At the r²SCAN + transition-state theory with a kT/h prefactor level, an N dangling bond (backed by three Ga) near the interface of Al₂SiO₅ on GaN(0001) (1.0 Å into the GaN from interface 2, the N face, (000-1), of GaN against Al2SiO5, total charge 0, reaction: N-H → bare N + H on a nearby anion) (remark: one path at one site in one model; not checked against measurements) shows a log10 of the forward rate constant (s⁻¹) from the ZPE-corrected barrier at 125 °C of -10.3 and a log10 of the forward rate constant (s⁻¹) from the ZPE-corrected barrier at 400 °C of -0.6.
According to r²SCAN on HSE06 geometries, the Li_{Ga}-In_{Ga} associate in hexagonal gallium nitride (charge -1, spin 1/2, about Cs symmetry, nucleus: In with 4 N at 2.08 to 2.13 Å, part of the defect, 5.05 Å from the atom with the most spin) (remark: the isotropic part lacks core polarization) has a ¹¹⁵In isotropic hyperfine constant of -19.7 MHz and a ¹¹⁵In dipolar hyperfine coupling T (A∥ = A_iso + 2T) of 4.52 MHz.
At the RPBE//r²SCAN+rVV10 level, a neutral S atom on Si's site in clean 2×1-reconstructed Si(001) with two top layers of Ge (slab model with a 2.36 nm² lateral cell) (remark: r2SCAN+rVV10 missed its lab check; includes a rearrangement of the surface; may include the trapping of the dopant's carrier; the dopant has lost some of that site's bonds) shows an E(layer 6) − E(layer 9) of -0.06 eV.
At the LC-ωPBE-D3(BJ)/SMD//B3LYP-D4 level, hydrolysis of the Ta–O bond in the Ta₂O₅ cluster model TaO(OH)₂-OTaO(OH)₂ by H2O in aqueous solution (cluster-continuum, 1 added explicit waters, pure H2O, hydrolysis path) (remark: this method missed its lab check; the change with temperature is unreliable; rough, as its top isn't a saddle; the metal has fewer neighbors than in many solids, so may react far more easily than its film; the metal may hold too few waters; ωB97M-V's barriers on metals are below measured ones; forms with a further bridge, which can be much lower, were left out) shows a log10 k (Eyring, per bond, k in s⁻¹, 80 °C, pure water) of 4.1 and a log10 k (Eyring, per bond, k in s⁻¹, 160 °C, pure water) of 5.5.
According to r²SCAN, the Cuᵢ-C_{Si} associate in alpha-quartz silica (space group P3₂21) (charge state 0, C1 symmetry) has an interatomic distance d_C–O from the defect C, averaged over 2 adjacent O atoms of 1.286 Å and a net μ_spin of 1 μ_B.
At the r²SCAN+rVV10 level, Ru-doped Ir(111)/bilayer graphene coincidence interface (solute replacing Ir at its most compressed site, area per solute 0.83 nm², 13:16 surface unit-cell matching, misorientation 13.9°, graphene ε = -0.5% / -0.5%) (remark: not checked against measurements; an idealized interface, with no sites tried inside the graphene) shows an E_seg vs. substitutional solute in bulk Ir (E_seg < 0: segregation favored) of -0.11 eV.
According to r²SCAN, a Ga atom (bonded to 4 O; 3.33 Å from the defect) at interstitial H (charge -1; as a hydroxyl; nearest metals Ga at 2.4 Å, Zn at 2.6 Å, In at 2.8 Å, Ga at 3.0 Å and Ga at 3.1 Å) in a-InGaZnO (In:Ga:Zn = 2:3:1) (remark: such values missed their lab check; a learned potential made the glass; metals trap two of the electrons, and in HSE06 such forms are almost never as stable as charge +1; includes a lasting rearrangement of the glass) has a ⁷¹Ga QCC (C_Q) of 22.8 MHz and an EFG asymmetry parameter η of 0.59.
According to r²SCAN+rVV10//rev-vdW-DF2, the reaction Mo((CH3)3CN)2Cl2* → Mo((CH3)3CN)2Cl* + Cl* on Mo(110) precovered with 24.0 B per nm² (1.75 nm² cell) (remark: the same calculation in rev-vdW-DF2 missed its lab check on clean surfaces' barriers; the barrier may be far too high, as the path may not begin at the reactant's lowest pose; the search may have missed a lower arrangement of the layer; no saddle was found on the path) has a barrier along the proposed path, relative to the gas-phase reactant of -2.51 eV.
According to DD-r²SCAN, the Liᵢ-Al_{Ge} associate in diamond-cubic germanium (space group Fd3̄m) (ground-state configuration in each charge state) has a defect relaxation volume for q = 0 of 9.2 Å³, a rate of change of formation energy with (001) in-plane biaxial tensile strain at charge 0 of -55 meV/%, a lowest slope of formation energy vs. tensile strain among defect orientations, uniaxial stress along [110], charge 0 of -32 meV/% and a rate of change of the formation energy with uniaxial-stress tensile strain along [110], q = 0, highest value over orientations of -22 meV/%.
According to RPBE, V_O near the orthorhombic Hf₀.₅Zr₀.₅O₂(100)/amorphous Al₂O₃ interface (1.3 Å into the amorphous Al2O3 from interface 1, total charge 0, reaction: the O vacancy + H2 → 2 H on its cations) (remark: one path at one site in one model; the H2 is bound to the site; the reactants have a lower arrangement; not checked against measurements) has a barrier for the forward reaction of 0.20 eV and a reaction energy (negative = exothermic) of -1.84 eV.
According to PBEsol on HSE06 geometries, the Cuᵢ-Sr_{Hf} associate in monoclinic hafnium oxide (space group P2₁/c) (charge +2, spin 1/2, about C1 symmetry, nucleus: O with 1 O at 2.09 Å and 4 Hf at 2.15 to 2.45 Å, 2.09 Å from the atom with the most spin) has an isotropic ¹⁷O HFCC of -53.6 MHz, an anisotropic ¹⁷O hyperfine coupling constant b (A∥ = a + 2b) of -59.7 MHz, a ¹⁷O quadrupolar coupling constant C_Q of -5.22 MHz and a Voronoi spin population of the atom of 0.374 electrons.
At the r²SCAN+rVV10 with spin–orbit coupling level, an adatom of Ni on free-standing monolayer SnSe (puckered) (remark: the same atoms are lower as another defect; an unsure charge correction; such values missed their lab check) shows a double donor level (2+/+) above E_v of -0.01 eV, a double donor level (2+/+) below E_c of 1.31 eV and a defect level ε(+2/+1) with respect to the vacuum level of -4.65 eV.
According to r²SCAN, an extra Ti atom in hydrogenated amorphous silicon carbonitride (SiCN:H) with 39% H (charge +1, mean over cells' lowest sites) (remark: the glass is a bond-switching model) has a Bader partial charge of titanium of 1.75 e and a N↑ − N↓ of 1 μ_B.
At the DD-r²SCAN level, C_{S} in 2H-molybdenum disulfide (space group P6₃/mmc) (overall spin moment 0 μB when the defect charge is 0, 1 μB when it is -1) (remark: such values missed their lab check) shows a spectral width of the emission at T = 0 K (e⁻ capture, initial q = 0) of 0.18 eV and a spectral width of the emission at T = 0 K (h⁺ capture, initial q = -1) of 0.13 eV.
According to HSE, Rh_{Mo} in 2H-molybdenum diselenide (remark: this charge state isn't settled) has a nearest-neighbour Rh–Se distance, charge state -2 of 2.38 Å and a Rh dopant offset from the lattice site at q = -2 of 0.65 Å.
According to DD-PBE0 on HSE06 geometries, Zr on Al's site next to a vacancy of N in wurtzite AlN (space group P63mc) (charge 0, spin 1, about Cs symmetry, nucleus: Zr with 4 N at 2.10 to 2.86 Å, part of the defect and with the most spin) has a Voronoi spin population of the atom of 0.786 electrons.
According to r²SCAN, H interstitial in an amorphous In-Ta mixed oxide (In:Ta = 5:1 by moles of metal) (defect charge +1, hydroxyl bridging In and Ta via its O, with bonds of 2.11 and 2.16 Å respectively, H to next O 1.73 Å) (remark: a learned potential made the glass; this method's wavenumbers just missed their lab check) has an O-H stretching frequency in the harmonic approximation of 3119 1/cm, an O-H bond length of 0.995 Å and a Bader net charge on hydrogen of 0.63 e.
At the transition-state theory on r²SCAN+rVV10 level, the etch step (*Si)2(*SiH)Si(NH2) + HCl(g) → (*Si)2SiCl(NH2) + *SiH2 (HCl breaking the Si-Si dimer bond) on Si(100)(2×1) with two H atoms per dimer (one on each Si) (simulation box with 1.18 nm² in-plane area) (remark: this method missed its lab check on barriers; a higher saddle may lie on the way) shows a log₁₀ of the barrier-crossing rate (s⁻¹ per free site) from the gas phase at 25 °C and 1 Torr of -9.6, a log₁₀ of the barrier-crossing rate (s⁻¹ per free site) from the gas phase at 250 °C and 1 Torr of -4.4 and a log₁₀ of the barrier-crossing rate (s⁻¹ per free site) from the gas phase at 600 °C and 1 Torr of -1.5.
According to HSE, Arᵢ in B-niobium pentoxide (space group C2/c) has a nearest-neighbour Ar–O distance, charge state +4 of 2.53 Å and a nearest-neighbour Ar–O distance, charge state 0 of 2.42 Å.
At the ωB97X-D3(BJ) level, the reactant complex of the gas-phase abstraction Rh(C2H4)2(acac) + NH2 → Rh(CH3C(O)CHC(CH2)O)(C2H4)2 + NH3 (doublet; acac: acetylacetonate) shows an entropy change from the isolated reactants at 298 K and 1 bar of -144.9 J/(mol K), a Rh–N bond length (additional bond between the reactants) of 2.18 Å, a MBO of the extra Rh–N bond between the two reactants of 0.85, a Hirshfeld partial charge summed over the first reactant's atoms of 0.26 e and a total spin population on the atoms of the first reactant of 0.66.
According to HSE, missing O atom with S added, near the boundary of amorphous Al₂O₃ on amorphous InGaZnO₄ (5.1 angstroms inside the Al₂O₃ (amorphous) from interface 1) (remark: one site in one model; a metastable level; the passivant doesn't stay bonded at the defect; the defect moves or rebonds away from this site; an unsure charge correction; this method missed its lab check) has an ε(+6/+5) − E_VBM, a-InGaZnO₄ of 2.39 eV.
According to r²SCAN, cubic NbC (niobium carbide) (space group Fm3̄m) (under uniaxial tension along [111], all other stress components relaxed) (remark: past the first instability in r2SCAN) has an effective elastic modulus of the slowest sound wave at tensile strain ε = 12.5% of 100.4 GPa, an effective elastic modulus of the slowest sound wave at tensile strain ε = 15% of 71.2 GPa, an effective elastic modulus of the slowest sound wave at tensile strain ε = 17.5% of 42.3 GPa and an effective elastic modulus of the slowest sound wave at tensile strain ε = 27.5% of -47.0 GPa.
At the HSE level, Cu on C's site in 3C-SiC (space group F-43m) (charge +2, 1 unpaired electron) (remark: rough, as its electronic state depends on the k-points) shows a Cu self-force constant along the softest principal axis of 8.2 eV/Å², an on-site force constant of Cu along the intermediate principal axis of 10.2 eV/Å² and a largest eigenvalue of the on-site force-constant matrix of Cu of 17.3 eV/Å².
According to r²SCAN on HSE06 geometries, Nb_{Mg} in periclase (magnesium oxide) (charge 0, spin 3/2, about Oh symmetry, nucleus: O with 5 Mg at 2.02 to 2.12 Å and 1 Nb at 2.21 Å, 2.21 Å from the atom with the most spin, mean of 6 alike) has a ¹⁷O quadrupolar coupling constant C_Q of -0.60 MHz and a Voronoi spin population of the atom of 0.105 electrons.
According to r²SCAN+rVV10, a free-standing (001) film of 8 cation layers cut from polar orthorhombic (Pca21) Hf0.5Zr0.5O2 (polar axis c, Hf and Zr in alternate planes, bare, faces named by its polarization as cut) (remark: not checked against measurements; the film left that phase as it relaxed, and what it became depends on the search) has a mean bond length of oxygen with 4 cation neighbours on the positively polarised face of 2.24 Å and an average net atomic charge (Bader) of oxygen with 4 cation neighbors at the polarization's positive face of -1.37 e.
At the HSE06 on r²SCAN geometries level, an O atom (bonded to 3 In; to 3 In and 1 Ga without the defect; 3.20 Å from the defect) at an O vacancy (charge +2; the missing O was bonded to 2 In and 2 Ga; nearest metals Ga at 2.2 Å, Ga at 2.3 Å, In at 2.3 Å, In at 2.4 Å and Ga at 3.6 Å) in a-InGaO (In:Ga = 3:1) (remark: such values missed their lab check; a learned potential made the glass) shows a C_Q(¹⁷O) of 4.82 MHz.
According to LAK on r²SCAN geometries, an In atom (bonded to 5 O at 2.08 to 2.37 Å) in a-InGaZnO (In:Ga:Zn = 3:2:1) (defect-free, melt-quenched sample 7) (remark: such values missed their lab check, which had only other elements; a learned potential made the glass) has a quadrupole coupling constant C_Q of ¹¹⁵In of 272 MHz.
According to r²SCAN + transition-state theory with a kT/h prefactor, the •Ge≡Ge3 defect near the GeO₂/Ge(110) interface (0.8 Å into the Ge from interface 2, total charge 0, reaction: Ge• + H2 → Ge-H + H) (remark: one path at one site in one model; the released atom ends up bonded, not free; not checked against measurements) has a log10 of the forward rate constant (s⁻¹) from the ZPE-corrected barrier at 125 °C of -1.1, a log10 of the forward rate constant (s⁻¹) from the ZPE-corrected barrier at 400 °C of 4.8, a log10 of the backward rate constant in s⁻¹, including ZPE correction, at 125 °C of 4.2 and a log10 of the backward rate constant in s⁻¹, including ZPE correction, at 400 °C of 8.0.
According to ωB97X-D3(BJ), the product complex (PC) for the ligand exchange NbH₂F₃(g) + SiH₄(g) → NbH₃F₂(g) + SiH₃F(g) (calculated as a singlet) has an entropy change from the isolated reactants at 298 K and 1 bar of -123.1 J/(mol K) and a Hirshfeld partial charge summed over the first reactant's atoms of -0.13 e.
At the r²SCAN + T-matrix and Boltzmann transport level, Ta_{Ga} in ZB gallium arsenide (charge state +1, 1 unpaired electron, free-carrier scattering neglected, defect concentration 1 × 10²⁰ cm⁻³) (remark: this method missed its lab check on dopants that give free carriers; leaves out scattering by the defect's spin or reorientation; the force constants are rough; sensitive to a small gap between the defect's levels) shows a LTC at 300 K with the defect modelled solely by its mass difference ΔM of 27.0 W/(m·K).
At the r²SCAN+rVV10 level, the etch step (*C)2(*CH)CH + HCl(g) → (*C)(*CH)CHCl + *CH (HCl breaking the C-C back bond) on diamond(100)-(2×1), with one H on each dimer atom (1.01 nm² cell) (remark: charges from the smooth valence density) shows a net Bader charge on the atoms originating from the gas at the transition state of -0.44 e and a total QTAIM charge of the gas-derived atoms with the reaction products adsorbed of -0.36 e.
At the r²SCAN level, a Zn atom (with a share of the trapped electrons; neighbours O at 2.09, 2.10 and 2.12 Å; nearest metal Zn at 2.61 Å; 1.65 Å from the defect) at an O vacancy holding one H (charge -1; as H on metal; the missing O was bonded to 4 Zn; nearest metals Zn at 1.6 Å, Zn at 1.6 Å, Zn at 1.8 Å, Zn at 2.1 Å and Zn at 3.3 Å) in a-InZnO (In:Zn = 1:2) (remark: not checked against measurements; a learned potential made the glass; it may ionize in a larger cell; metals trap two of the electrons, and in HSE06 such forms are almost never as stable as charge +1; without the cell's charged background, about 0.2 eV higher per unit of positive charge; with the core hole its sign may differ) shows a Zn 1s binding energy shift in the initial-state approximation, relative to the Zn mean in the pristine film of 0.82 eV and a Zn 1s binding energy shift in the initial-state approximation, relative to the same atom without the defect of 0.75 eV.